crystal  space group  system  method  remark  E_f [eV]
Sn2GeSi3N8  C2  neutral Ge-on-Sn antisite, 28-atom cell, from the pure elements  r2SCAN meta-GGA  doubtful: it includes the strain energy of another functional's geometry  -0.4